First-principles data

BEEF-vdW run on Ba2InTe4 (P21/m), neutral Te-on-In antisite, 28-atom cell, from the pure elements (remark: doubtful: it includes the strain energy of another functional's geometry) finished: formation energy = 1.89 eV
MS0 run on In8As7Sb (R3), neutral As-on-In antisite (site 2 of 4), 32-atom cell, from the pure elements (remark: doubtful: it includes the strain energy of another functional's geometry) finished: formation energy = 0.76 eV
WC run on AgHg2GaSe4 (I-42m), neutral native Ga interstitial (Ga_i), 32-atom cell, from the pure elements (remark: doubtful: it includes the strain energy of another functional's geometry) finished: formation energy = 1.23 eV
vdW-DF-cx run on K2NiPbN6O12 (Fm-3), neutral vacant N site (Va_N), 44-atom cell, from the pure elements (remark: doubtful: it includes the strain energy of another functional's geometry) finished: formation energy = 1.54 eV
GAM run on MgScPdNi (F-43m), neutral Pd antisite on the Sc site (Pd_Sc), 32-atom cell, from the pure elements finished: formation energy = 0.57 eV
hybrid DFT (HSE06) run on CaSc2MoO6 (R3), neutral Sc antisite on the Mo site (Sc_Mo), 40-atom cell, from the pure elements (remark: doubtful: it includes the strain energy of another functional's geometry) finished: formation energy = -4.98 eV
DFT (PBEsol) run on YGa6AlN8 (P-42m), neutral native Al interstitial (Al_i), 32-atom cell, from the pure elements finished: formation energy = 3.89 eV
DFT (PBEsol) run on Ca3YPt4 (I4/mmm), neutral vacant Ca site (Va_Ca) (8-fold site), 32-atom cell, from the pure elements (remark: doubtful) finished: formation energy = 3.30 eV
rVV10 run on ZrTa2Pt2Se10 (P3m1), neutral Pt vacancy (site 1 of 2), 45-atom cell, from the pure elements finished: formation energy = 2.86 eV
DFT (r2SCAN) run on Hf3Ru2Ir (P4/mmm), neutral vacant Ru site (Va_Ru), 24-atom cell, from the pure elements finished: formation energy = 2.12 eV
rVV10 run on WMo2VTe8 (P3m1), neutral vacant Te site (Va_Te) (site 6 of 8), 36-atom cell, from the pure elements finished: formation energy = 0.77 eV
SevenNet-0 (machine-learned potential) run on Pd3AuBi2Sb6 (R-3), neutral Au antisite on the Bi site (Au_Bi), 48-atom cell, from the pure elements finished: formation energy = 0.24 eV
r2SCAN+SOC run on Mg2Pt5Sb (Pbam), neutral He in an interstitial position (He_i), 32-atom cell, from the pure elements (remark: doubtful: it includes the strain energy of another functional's geometry) finished: formation energy = 3.27 eV
DFT (r2SCAN) run on IrCo3Ni4 (C2/m), neutral vacant Ni site (Va_Ni) (next to 5 Co, 1 Ir and 6 Ni), 32-atom cell, from the pure elements finished: formation energy = 1.60 eV
r2SCAN-L run on ordered Si0.5Ge0.25Sn0.25 (I212121), neutral Ge antisite on the Si site (Ge_Si) (next to 2 Ge and 2 Si), 32-atom cell, from the pure elements (remark: doubtful: it includes the strain energy of another functional's geometry) finished: formation energy = -0.05 eV
hybrid DFT (HSE06) run on TiNb15 (Pm-3m), neutral Nb vacancy (site 4 of 4), 32-atom cell, Nb-rich (remark: doubtful: it includes the strain energy of another functional's geometry) finished: formation energy = 2.64 eV
hybrid DFT (HSE06) run on Ca6ZnGa (I4/mmm), neutral Ga antisite on the Zn site (Ga_Zn), 32-atom cell, from the pure elements (remark: doubtful: it includes the strain energy of another functional's geometry) finished: formation energy = -0.41 eV
hybrid DFT (HSE06) run on Ca2Pt3PdAl4 (P-4m2), neutral Pd vacancy, 40-atom cell, from the pure elements (remark: doubtful: it includes the strain energy of another functional's geometry) finished: formation energy = 1.37 eV
DFT (r2SCAN) run on HfWC (P31m), neutral vacant C site (Va_C) (site 2 of 2), 27-atom cell, from the pure elements finished: formation energy = 2.74 eV
optB88-vdW run on Pt3CuAl2 (P4/mmm), neutral vacant Cu site (Va_Cu), 24-atom cell, from the pure elements (remark: doubtful: it includes the strain energy of another functional's geometry) finished: formation energy = 0.68 eV
r2SCAN+rVV10 run on Fe7NiB4 (Amm2), neutral vacant B site (Va_B), 36-atom cell, from the pure elements (remark: doubtful: it includes the strain energy of another functional's geometry) finished: formation energy = 1.46 eV
r2SCAN+rVV10 run on Li3AlGa2O6 (Cm), neutral vacant O site (Va_O) (site 2 of 4), 36-atom cell, from the pure elements finished: formation energy = 3.44 eV
vdW-DF2 run on Hf3WO8 (P2), neutral Hf vacancy (site 1 of 3), 24-atom cell, from the pure elements (remark: doubtful: it includes the strain energy of another functional's geometry) finished: formation energy = 3.88 eV
PET-OMAD-S (machine-learned potential) run on V2Ru3 (I4/mmm), neutral vacant Ru site (Va_Ru) (4-fold site), 25-atom cell, V-rich finished: formation energy = 1.13 eV
DFT (r2SCAN) run on Na2PdH4 (I4/mmm), neutral vacant Pd site (Va_Pd), 28-atom cell, from the pure elements finished: formation energy = 2.09 eV
DFT (PBEsol) run on In2STe2 (Cm), neutral S antisite on the Te site (S_Te), 35-atom cell, from the pure elements finished: formation energy = -0.40 eV
DFT (r2SCAN) run on HfZrW2C4 (C2/m), neutral vacant C site (Va_C) (next to 1 Hf, 3 W and 2 Zr), 32-atom cell, from the pure elements finished: formation energy = 0.50 eV
PET-OMat-S (machine-learned potential) run on Y8P3S4 (C2/m), neutral vacant S site (Va_S) (site 3 of 3), 30-atom cell, from the pure elements finished: formation energy = 4.37 eV
DFT (PBEsol) run on CdHg3Zn2S6 (Cm), neutral vacant Hg site (Va_Hg) (site 1 of 3), 36-atom cell, from the pure elements finished: formation energy = 2.40 eV
PET-OMat-S (machine-learned potential) run on Ta2NbWCo8 (P3m1), neutral W antisite on the Ta site (W_Ta) (next to 12 Co, 3 Ta and 1 W), 36-atom cell, from the pure elements finished: formation energy = 0.69 eV
vdW-DF2 run on ordered In0.4Al0.6N (C2), neutral vacant N site (Va_N) (next to 2 Al and 2 In), 30-atom cell, from the pure elements (remark: doubtful: it includes the strain energy of another functional's geometry) finished: formation energy = 3.17 eV
DFT (LDA) run on Mn2FeGe3 (Cmmm), neutral vacant Ge site (Va_Ge) (site 1 of 2), 36-atom cell, from the pure elements (remark: doubtful: it includes the strain energy of another functional's geometry) finished: formation energy = 3.39 eV